Simulation summary

MS-B86bl predicts that neutral interstitial Nb in YNb2Ru3 (space group P4/mmm) (vs. pure elements, 24 atoms/cell) (remark: doubtful: it includes the strain energy of another functional's geometry) has an E_form of 5.53 eV.
optB86b-vdW predicts that a neutral Ge vacancy (site 11 of 12) in SnGe12Si3 (space group P3m1) (64-atom cell, from the pure elements) (remark: doubtful: it includes the strain energy of another functional's geometry) has an E_form of 1.75 eV.
hybrid DFT (HSE06) predicts that neutral N at an interstitial site in HfTi3C2 (space group P6_3/mmc) (vs. pure elements, 48 atoms/cell) (remark: doubtful: it includes the strain energy of another functional's geometry) has an E_form of -3.83 eV.
AM05 gives a neutral Hf-on-Ge antisite in HfGeO4 (space group Cmmm) (24-atom cell, from the pure elements) (remark: doubtful: it includes the strain energy of another functional's geometry) an E_form of -5.65 eV.
r2SCAN+rVV10 predicts that a neutral Al vacancy in Ni9AlGe2 (space group P4/mmm) (48-atom cell, from the pure elements) (remark: doubtful: it includes the strain energy of another functional's geometry) has an E_form of 3.89 eV.
DFT-PBEsol gives the neutral O vacancy (3-fold site) in Sc6NbO12 (space group R-3) (vs. pure elements, 38 atoms/cell) an E_form of -0.80 eV.
DFT-PBEsol predicts that the neutral Zn vacancy in Y5Zn2Bi (space group I4/mcm) (vs. pure elements, 32 atoms/cell) has an E_form of 1.69 eV.
hybrid DFT (HSE06) gives the neutral Zr vacancy in Hf2Zr2Al3 (space group Cmmm) (vs. pure elements, 28 atoms/cell) (remark: doubtful: it includes the strain energy of another functional's geometry) an E_form of 4.31 eV.
MACE-MPA-0 (machine-learned potential) predicts that a neutral I-on-Cu antisite in Cu2ZnI4 (space group I-42m) (35-atom cell, from the pure elements) has an E_form of 1.05 eV.
r2SCAN+SOC gives the neutral Ca vacancy (site 2 of 3) in SrCa6Mg2 (space group P4/mmm) (vs. pure elements, 36 atoms/cell) (remark: doubtful: it includes the strain energy of another functional's geometry) an E_form of 1.11 eV.
DFT-PBEsol predicts that the neutral Te vacancy in Cs2TeCl4I2 (space group I4/m) (vs. pure elements, 36 atoms/cell) has an E_form of 3.42 eV.
r2SCAN+SOC gives the neutral Al vacancy in Sr3Ga3Al2 (space group P2_1/m) (vs. pure elements, 32 atoms/cell) (remark: doubtful: it includes the strain energy of another functional's geometry) an E_form of 1.50 eV.
hybrid DFT (HSE06) gives the neutral Pd vacancy in BaPdGe2 (space group R-3m) (vs. pure elements, 52 atoms/cell) (remark: doubtful: it includes the strain energy of another functional's geometry) an E_form of 2.16 eV.
DFT (r2SCAN) gives the neutral Si vacancy (next to 2 Ge, 1 Si and 1 Sn) in Sn5Ge2Si5 (space group P1) (vs. pure elements, 24 atoms/cell) (remark: doubtful) an E_form of 1.26 eV.
DFT (LDA) gives the neutral Ni vacancy (11-fold site) in Ni5GeSi (space group P4/mmm) (vs. pure elements, 28 atoms/cell) (remark: doubtful: it includes the strain energy of another functional's geometry) an E_form of 1.53 eV.
DFT-PBEsol gives a neutral Au vacancy in Sr4AuN2I (space group R-3m) (32-atom cell, from the pure elements) an E_form of 0.49 eV.
DFT (r2SCAN) gives the neutral Na vacancy in a sheet of disodium hexachloropalladate (Na2PdCl6) (vs. pure elements, 36 atoms/cell) an E_form of 5.39 eV.
hybrid DFT (HSE06) predicts that the neutral vanadium vacancy (13-fold site) in V3Pd2 (space group I4/mmm) (supercell of 25 atoms, under vanadium-rich conditions) (remark: doubtful: it includes the strain energy of another functional's geometry) has an E_form of 2.51 eV.
rVV10 gives neutral H at an interstitial site in Hf2S3Se (space group P2_1/m) (vs. pure elements, 24 atoms/cell) an E_form of 0.86 eV.
BEEF-vdW predicts that neutral interstitial Ag in Ag4GaSn (space group C2/m) (vs. pure elements, 24 atoms/cell) (remark: doubtful: it includes the strain energy of another functional's geometry) has an E_form of 1.47 eV.
r2SCAN+rVV10 predicts that a neutral Ni-on-Zr antisite (11-fold site) in Zr2TiPd2Ni2As4 (space group P1) (33-atom cell, from the pure elements) has an E_form of 3.56 eV.
DFT-PBEsol predicts that the neutral Ir vacancy (site 2 of 3) in TaIr5 (space group Cmmm) (supercell of 36 atoms, under tantalum-rich conditions) (remark: doubtful) has an E_form of 1.97 eV.
DFT-PBEsol gives neutral Al on the In site (site 2 of 2) in ScIn2AlO6 (space group R3) (vs. pure elements, 40 atoms/cell) an E_form of -3.05 eV.
r2SCAN+D4 gives a neutral S vacancy (site 2 of 8) in Mg2HgZn5S8 (space group P3m1) (64-atom cell, from the pure elements) an E_form of 2.59 eV.